Computed values

DFT (LDA) predicts that polar orthorhombic (Pca2_1) Hf0.5Zr0.5O2, La on 6.25% of cation sites, Al on 6.25% of cation sites, compensating O vacancies on 3.12% of O sites (stress-free, Hf14Zr14La2Al2O62 SQS supercell, one configuration) (remark: not checked against measurements; the polar phase is strongly distorted) has an arithmetic mean of the Voigt and Reuss bulk moduli of 204 GPa and a VRH shear modulus of 66 GPa.

DFT-HSE06 gives polar orthorhombic (Pca21) Hf0.5Zr0.5O2 with Ti on 12.5% of the cation sites (stress-free, one quasi-random Hf14Zr14Ti4O64 cell) (remark: not checked against measurements; uncertain, as one strain is very soft) an arithmetic mean of the Voigt and Reuss bulk moduli of 117 GPa and a VRH shear modulus of 90 GPa.

DFT-PBEsol gives polar Pca2₁ Hf0.5Zr0.5O2 with cation-site fractions of 6.25% Ca and 6.25% W (stress-free, Hf14Zr14Ca2W2O64 SQS supercell, one configuration) (remark: not checked against measurements) an arithmetic mean of the Voigt and Reuss bulk moduli of 196 GPa and a VRH shear modulus of 99 GPa.

r2SCAN+rVV10 gives aluminum-doped tetragonal HfO2 (P42/nmc) with a dopant cation fraction of 6.25%, compensating oxygen vacancies at a site fraction of 1.56% and the dopants filling neighboring cation planes one by one along the polar phase's c direction (variable-cell relaxation to zero stress, Hf30Al2O63 supercell) (remark: not checked against measurements; the tetragonal cell is distorted, and is tetragonal only on average) an arithmetic mean of the Voigt and Reuss bulk moduli of 223 GPa and a VRH shear modulus of 81 GPa.

DFT (LDA) gives HfO2 (Pca2₁) doped with Ti at 18.8% of the cation sublattice (stress-free, Hf26Ti6O64 SQS supercell, one configuration) (remark: not checked against measurements; uncertain, as one strain is very soft) an arithmetic mean of the Voigt and Reuss bulk moduli of 215 GPa and a VRH shear modulus of 113 GPa.

DFT-PBEsol gives polar Pca2₁ Hf0.5Zr0.5O2 with cation-site fractions of 6.25% Y and 6.25% Ta (stress-free, Hf14Zr14Y2Ta2O64 SQS supercell, one configuration) (remark: not checked against measurements) an arithmetic mean of the Voigt and Reuss bulk moduli of 210 GPa and a VRH shear modulus of 105 GPa.

DFT-r2SCAN gives polar Pca2₁ ZrO2 with cation-site fractions of 6.25% Al and 3.12% W (stress-free, Zr29Al2WO64 SQS supercell, one configuration) (remark: not checked against measurements; uncertain, as one strain is very soft) an arithmetic mean of the Voigt and Reuss bulk moduli of 176 GPa and a VRH shear modulus of 81 GPa.

DFT-r2SCAN gives Pca21 Sr:ZrO2 (6.25% Sr on the cation sublattice, 3.12% compensating V_O on the O sublattice, dopants filling adjacent (001) cation planes in sequence) (variable-cell relaxation to zero stress, Zr30Sr2O62 supercell) (remark: not checked against measurements) an arithmetic mean of the Voigt and Reuss bulk moduli of 195 GPa and a VRH shear modulus of 88 GPa.

DFT-PBEsol gives Hf0.25Zr0.75O2, polar orthorhombic Pca21 structure, O sublattice 3.12% vacant with no charge compensation (stress-free, Zr24Hf8O62 SQS supercell, one configuration) (remark: not checked against measurements) an arithmetic mean of the Voigt and Reuss bulk moduli of 202 GPa and a VRH shear modulus of 103 GPa.

DFT-HSE06 gives Hf0.5Zr0.5O2, polar orthorhombic Pca21 structure, O sublattice 4.69% vacant with no charge compensation (stress-free, Hf16Zr16O61 SQS supercell, one configuration) (remark: not checked against measurements) an arithmetic mean of the Voigt and Reuss bulk moduli of 205 GPa and a VRH shear modulus of 110 GPa.

DFT (LDA) predicts that polar orthorhombic (Pca2_1) ZrO2, Gd on 12.5% of cation sites, Ge on 6.25% of cation sites, compensating O vacancies on 3.12% of O sites (stress-free, Zr26Gd4Ge2O62 SQS supercell, one configuration) (remark: not checked against measurements; the polar phase is strongly distorted) has an arithmetic mean of the Voigt and Reuss bulk moduli of 198 GPa and a VRH shear modulus of 82 GPa.

DFT-HSE06 predicts that polar orthorhombic (Pca21) ZrO2 with In on 3.12% of the cation sites and Nb on 3.12% of the cation sites (stress-free, one quasi-random Zr30InNbO64 cell) (remark: not checked against measurements) has an arithmetic mean of the Voigt and Reuss bulk moduli of 200 GPa and a VRH shear modulus of 106 GPa.

DFT-PBEsol gives samarium-doped HfO2 in the polar Pca2_1 phase, Sm on 18.8% of cation sites with compensating V_O on 4.69% of O sites (stress-free, Hf26Sm6O61 SQS supercell, one configuration) (remark: not checked against measurements; the polar phase is strongly distorted) an arithmetic mean of the Voigt and Reuss bulk moduli of 202 GPa and a VRH shear modulus of 85 GPa.

DFT-r2SCAN gives polar orthorhombic (Pca21) HfO2 with In on 6.25% of the cation sites and Ta on 6.25% of the cation sites (stress-free, one quasi-random Hf28In2Ta2O64 cell) (remark: not checked against measurements) an arithmetic mean of the Voigt and Reuss bulk moduli of 212 GPa and a VRH shear modulus of 113 GPa.

r2SCAN+rVV10 predicts that Hf0.5Zr0.5O2:Al,Ta (6.25 and 6.25 cat%, respectively) in the monoclinic P21/c phase (stress-free, Hf14Zr14Al2Ta2O64 SQS supercell, one configuration) (remark: not checked against measurements) has an arithmetic mean of the Voigt and Reuss bulk moduli of 199 GPa and a VRH shear modulus of 92 GPa.

DFT-PBEsol predicts that polar orthorhombic (Pca21) ZrO2 with Sc on 3.12% of the cation sites and V on 3.12% of the cation sites (stress-free, one quasi-random Zr30ScVO64 cell) (remark: not checked against measurements) has an arithmetic mean of the Voigt and Reuss bulk moduli of 191 GPa and a VRH shear modulus of 95 GPa.